Simulation summary

* Rh2BeO4 (Pnma, orthorhombic): r2SCANh calculated band gap 2.34 eV
* SrMo2O12As2 (010) surface (P2_1/c, monoclinic): DFT (r2SCAN) ionization energy 7.97 eV
* Cu7Mn (111) surface (Fm-3m, cubic): DFT (r2SCAN) (remark: on the Cu side of (111), next to Cu) barrier to splitting gaseous H2 in r2SCAN 0.28 eV, energy of H2's fragments side by side in r2SCAN -0.38 eV, transition-state energy for splitting H2 in r2SCAN 0.28 eV
* Zn2Pd2NiSr5 (010) surface (Cmc2_1, orthorhombic), spin-restricted: DFT (r2SCAN) work function 2.22 eV
* orthorhombic CsPbBr3 (Pnma), (111) surface: r2SCAN+rVV10 surface energy 0.26 J/m²
* Zn2Cd2PSeSBr (P222_1, orthorhombic): hybrid DFT (HSE06) calculated least direct gap 2.02 eV
* CsRb2Mg2Cl7 (I4/mmm): r2SCAN+rVV10 magnetic moment 0.00 μB per atom
* KHf4Nb2N9 (C2), (11-2) surface: DFT (r2SCAN) surface energy 1.41 J/m²
* Sc3Ge6SbTe12 (P-1, triclinic): r2SCAN+rVV10 density 5.77 g/cm³, cohesive energy 3.66 eV/atom
* Li2ScHfN3 (R3m): DFT (r2SCAN) formation energy -1.58 eV per atom
* Sc2Pt3Te3 (Imm2, orthorhombic): DFT (r2SCAN) shear modulus 38 GPa, Young's modulus 99 GPa
* CaLi2O2 (P-3m1, trigonal): PBE0 calculated band gap 7.14 eV
* ordered Na0.5Li0.5AlO2 (P2/m, monoclinic): DFT (r2SCAN) magnetic moment 0.00 μB per atom
* BiNi7Na (P4/nmm, tetragonal): r2SCAN+rVV10 volume 14.9 Å³ per atom
* Ti2O3 (Cmcm): r2SCAN+U formation energy -3.06 eV per atom; vs expt.: Ti2O3 (R-3c): formation enthalpy -1535.5 kJ/mol (298 K)
* Cs2Ge4O9 (P63/m): DFT (r2SCAN) hole self-trapping energy 0.75 eV, depth of the self-trapped hole's level 2.22 eV
* RuNiLa2Ge2 (001) surface (P-4m2, tetragonal): DFT (r2SCAN) work function 2.03 eV
* Ni7PtGa16S32 (C2/m): r2SCAN+rVV10 formation energy -0.72 eV per atom
* ordered Mg0.8Cd0.2S (132) surface (I-4, tetragonal): r2SCAN+rVV10 surface energy 0.74 J/m²
* TlY2BiO7 (C2221): DFT (r2SCAN) formation energy -2.24 eV per atom
* Y2HfSnW2O12 (P2): DFT (r2SCAN) formation energy -2.90 eV per atom
* Cr2Rb2O7 (C2/c, monoclinic): DFT (r2SCAN) shear modulus 9 GPa, Young's modulus 24 GPa
* AlPd5Ni4Ti2 (113) surface (P4/mmm, tetragonal), spin-restricted: DFT (r2SCAN) surface energy 1.98 J/m²
* In4Ti9C6 (0001) surface (P3m1, trigonal): DFT (r2SCAN) surface energy 0.59 J/m²